Calculated properties

Ta3Nb3CN2 (P3m1), ε_biax = -0.75% in the (0001) plane | MACE-MPA-0 (machine-learned potential) | strain-induced change in total energy: 2.037 meV atom⁻¹ | direction-averaged in-plane stress σ_ip (positive for tension): -3.232 GPa
Bi2Al4O9 (Pbam), ε_biax = +2% in the (001) plane, all other strains zero | PBEsol (remark: doubtful) | strain-induced change in total energy: 6.975 meV atom⁻¹
Co3Cu (P-3m1), ε_biax = +0.75% in the (11-20) plane | PET-OMat-S (machine-learned potential) | strain-induced change in total energy: 1.169 meV atom⁻¹ | direction-averaged in-plane stress σ_ip (positive for tension): 2.260 GPa
TiNbN2 (P4/mmm), +1.5% [110]/[001] shear strain | PET-MAD-S 1.6 (machine-learned potential) | strain-induced change in total energy: 0.572 meV atom⁻¹ | shearing stress: 1.105 GPa
wurtzite zinc sulfide, ε_biax = -3.6% in the (11-20) plane | PBE+D3 | strain-induced change in total energy: 19.82 meV atom⁻¹ | direction-averaged in-plane stress σ_ip (positive for tension): -4.418 GPa
LiBaAs (P-6m2), ε_biax = +2.4% in the (0001) plane, all other strains zero | PBEsol | strain-induced change in total energy: 8.903 meV atom⁻¹ | direction-averaged in-plane stress σ_ip (positive for tension): 2.175 GPa
B20 RuGe, ε_biax = -1.5% in the (001) plane | PBEsol | strain-induced change in total energy: 5.144 meV atom⁻¹ | direction-averaged in-plane stress σ_ip (positive for tension): -3.967 GPa
Eu3FeO (Pm-3m), ε_biax = -2% in the (110) plane | PET-OMat-S (machine-learned potential) | strain-induced change in total energy: 5.479 meV atom⁻¹ | direction-averaged in-plane stress σ_ip (positive for tension): -1.678 GPa
Pb2CdSn3Te6 (P4/mmm), ε_[110] = -0.5%, uniaxial | MACE-MPA-0 (machine-learned potential) | strain-induced change in total energy: 0.218 meV atom⁻¹ | uniaxial stress (tension positive): -0.429 GPa
HfWO5 (Pm), +3.6% shear strain between [010] and [001] | PET-MAD-S 1.6 (machine-learned potential) | strain-induced change in total energy: 1.578 meV atom⁻¹ | shearing stress: 1.616 GPa
GaSn11 (Cm), -1.6% biaxial strain in the (001) plane | PBEsol (remark: doubtful) | strain-induced change in total energy: 3.609 meV atom⁻¹
Li6CoMnN4 (I222), ε_biax = -0.75% in the (001) plane | PET-OMat-S (machine-learned potential) | strain-induced change in total energy: 0.858 meV atom⁻¹ | direction-averaged in-plane stress σ_ip (positive for tension): -2.020 GPa
SnGeSi14 (P-42m), +4.5% uniaxial strain along [001], other dimensions held | PET-OMAD-S (machine-learned potential) | strain-induced change in total energy: 16.87 meV atom⁻¹ | uniaxial stress (tension positive): 5.593 GPa
ordered SnSe1.25S0.75 (Cm), ε_biax = -2% in the (010) plane | PBEsol | strain-induced change in total energy: 5.261 meV atom⁻¹ | direction-averaged in-plane stress σ_ip (positive for tension): -1.673 GPa
ordered Hg0.5Zn0.5Se0.5Te0.5 (R3m), ε_biax = +2.4% in the (0001) plane, all other strains zero | Stillinger-Weber (force field) | strain-induced change in total energy: 11.87 meV atom⁻¹ | direction-averaged in-plane stress σ_ip (positive for tension): 2.734 GPa
WTe2, sheet, -1.6% uniaxial strain in its plane, at right angles to a shortest lattice vector | PBEsol | strain-induced change in total energy: 3.037 meV atom⁻¹ | uniaxial stress (tension positive): -1.649 N/m
Cd4Hg2SSe5 (P3m1), +0.5% uniaxial strain along [0001] | LDA | strain-induced change in total energy: 0.112 meV atom⁻¹ | uniaxial stress (tension positive): 0.336 GPa
AlCu (R-3m), ε_[0001] = +1.2%, uniaxial | EAM (force field) | strain-induced change in total energy: 1.179 meV atom⁻¹ | uniaxial stress (tension positive): 2.410 GPa
TaNb5N6 (Imm2), ε_[001] = -1%, uniaxial | SevenNet-0 (machine-learned potential) | strain-induced change in total energy: 1.252 meV atom⁻¹ | uniaxial stress (tension positive): -3.632 GPa
ordered In0.6Ga0.4P0.4As0.6 (R3m), ε_biax = -0.5% in the (0001) plane | WC | strain-induced change in total energy: 0.557 meV atom⁻¹ | direction-averaged in-plane stress σ_ip (positive for tension): -0.682 GPa
cubic SrTiO3 (Pm-3m), +1.6% biaxial strain in the (001) plane, other dimensions held | PBE | strain-induced change in total energy: 7.146 meV atom⁻¹ | direction-averaged in-plane stress σ_ip (positive for tension): 5.962 GPa
1T-hafnium diselenide, +1.5% [11-20]/[0001] shear strain | PET-MAD-S 1.6+D3(BJ) (machine-learned potential) | strain-induced change in total energy: 0.197 meV atom⁻¹ | shearing stress: 0.157 GPa
InNbS3, sheet, -0.75% biaxial strain in its plane | MACE-MPA-0 (machine-learned potential) | strain-induced change in total energy: 0.632 meV atom⁻¹ | avg. in-plane σ_2D (tension > 0): -0.514 N/m
α-SnSe (Pnma), -1.2% biaxial strain in the (100) plane | LDA | strain-induced change in total energy: 2.310 meV atom⁻¹ | direction-averaged in-plane stress σ_ip (positive for tension): -1.236 GPa
ScZnInO4 (R3m), uniaxial [11-20] strain of -2.4%, laterally clamped | PBEsol | strain-induced change in total energy: 5.854 meV atom⁻¹ | uniaxial stress (tension positive): -6.334 GPa
SrGaGeH (P3m1), +2% biaxial strain in the (10-10) plane | r2SCAN | strain-induced change in total energy: 4.568 meV atom⁻¹ | direction-averaged in-plane stress σ_ip (positive for tension): 2.089 GPa
BaPbSn2F8, sheet, +1.5% biaxial strain in its plane | PBE+D3(BJ) | strain-induced change in total energy: 2.309 meV atom⁻¹ | avg. in-plane σ_2D (tension > 0): 0.845 N/m
ScGe2InTe5 (P3m1), ε_biax = +1% in the (0001) plane | LDA (remark: doubtful: it includes the strain energy of another functional's geometry) | strain-induced change in total energy: 11.75 meV atom⁻¹
wurtzite Si0.5Ge0.5 (P63mc), ε_biax = +0.8% in the (10-10) plane | Tersoff (force field) | strain-induced change in total energy: 1.570 meV atom⁻¹ | direction-averaged in-plane stress σ_ip (positive for tension): 1.462 GPa
In6PAs3Sb2 (P3m1), ε_biax = -2.4% in the (0001) plane | PBE | strain-induced change in total energy: 12.29 meV atom⁻¹ | direction-averaged in-plane stress σ_ip (positive for tension): -2.533 GPa
ordered Na0.5Li0.5MnS2 (Pmm2), ε_biax = +0.5% in the (001) plane | SevenNet-l3i5 (machine-learned potential) (remark: not the ground state) | strain-induced change in total energy: 0.249 meV atom⁻¹ | direction-averaged in-plane stress σ_ip (positive for tension): 0.452 GPa
cobalt monoboride (Pnma), ε_[100] = +1%, uniaxial | PET-OMAD-S (machine-learned potential) | strain-induced change in total energy: 0.703 meV atom⁻¹ | uniaxial stress (tension positive): 2.998 GPa